First-principles data

[r2SCAN] indium gallium zinc oxide [P2/m, #10], N_O–V_In pair, Ga and Zn ordered in rows, charge +1, C1 symmetry, local vibrational mode: the 3rd highest of 3 found about its light atoms, mostly of atoms other than the defect's N (remark: its lab check passed, but had no case like this; the defect has a further local mode, which wasn't calculated; may lie within the host's longitudinal optical band): harmonic wavenumber shift Δν for ¹⁵N-for-¹⁴N substitution at the defect's nitrogen atom = -1.3 cm-1
[r2SCAN] Al₃Ir [P6₃/mmc, #194], freestanding [0001]-oriented nanowire, 0.63 nm in diameter,, 16 atoms per unit cell, composition Al₁₂Ir₄ (remark: partly reconstructed from the ideal cut; another spin state competes): N(EF) (with broadening, EF within the gap) = 0.297 states/(eV atom)
[DD-r2SCAN] aluminium nitride, W_Al, total magnetic moment 0 μB for q = +3 and 1 μB for q = +2 (remark: such values missed their lab check): vertical PL energy, conduction band electron captured by the defect at q = +3 = 3.78 eV, vertical photoionization energy for electron emission from charge state +2 = 5.49 eV, vertical PL energy, valence band hole captured by the defect at q = +2 = 1.16 eV, optical ionization energy (vertical) for hole detrapping from charge +3 = 2.87 eV
[HISS + one-dimensional multiphonon theory with HSE06 coupling] monoclinic hafnium(IV) oxide [P2₁/c, #14], C_O–V_O pair, O sites: CN = 4 to Hf, d_avg = 2.20 Å, and CN = 3 to Hf, d_avg = 2.08 Å, M = 1 μB (q = -1), 0 μB (q = -2), metastable at q = -2 (remark: such values missed their lab check badly, and real capture can be far faster): direct MPE electron capture cross section at room temperature (initial charge -1) = 7.2e-18 cm²
[PBEsol] Ru substituting for Ti at the coincidence interface of C54 TiSi₂(001) with Ta-terminated WC-type TaN(0001), solute coverage of one atom per 1.38 nm², surface unit cells matched 7:19, relative rotation 4.2°, -1.2% and -1.8% strain on TaN, a < b < c setting (remark: not checked against measurements; an idealized interface, with no sites tried inside the TaN): solute segregation energy to the energetically preferred site from a substitutional site in bulk TiSi₂ (negative if bound) = -0.72 eV
[r2SCAN+rVV10] (110) MgF₂, reaction Mg* + 2 F* + CH3COOH(g) → Mg vacancy + MgF(CH3COO)(g) + HF(g) at a top Mg atom (originally bonded to 5 F), in-plane supercell area: 1.58 nm2 (remark: this method missed its lab check on which materials etch): overall reaction energy, normalised to the number of atoms removed = 5.72 eV
[ωB97M-V//ωB97X-D3(BJ)] gas-phase ion-pair formation e⁻ + SbCl2(NHtBu) → SbCl(NHtBu)⁺ + Cl⁻ + e⁻ (remark: not checked against measurements): thermochemical onset at 0 K = 6.72 eV
[ωB97M-V/SMD//B3LYP-D4 with no outer waters] [WO₂(C₇H₄O₃)(OH)(H₂O)]⁻ in aqueous solution, distorted octahedral, singlet, ligand bound by 1 carboxyl O and 1 phenolic O; ligand, in any protonation state: salicylate: partial charge on W from IAO population analysis = 2.05 e, intrinsic atomic orbital charge on the salicylate ligand = -1.23 e, intrinsic atomic orbital (IAO) charge of the aqua ligand = 0.11 e, mean IAO charge per oxido ligand = -0.75 e, q_IAO(OH ligand) = -0.43 e, most positive IAO partial charge among the hydrogen atoms = 0.430 e